Computed values

1. MgCd3Zn2Te6 in P3m1: BLYP cell volume per atom 36.0 Å3/atom
2. barium tin zirconium oxide Ba₂SnZrO₆ in P4/mmm, No. 123: r2SCAN bulk modulus B0 161 GPa
3. SnSrHf2O6 in Pmm2: MACE-MPA-0 (machine-learned potential) (remark: without LO-TO splitting) highest phonon wavenumber at q = 0 (without LO–TO splitting) 735 cm^-1
4. Cu2AuAg in Pmm2, +1% biaxial strain in the (001) plane, other dimensions held: PBE (remark: doubtful) mean density of states in a window of roughly ±0.2 eV centred on EF 0.303 states/eV per atom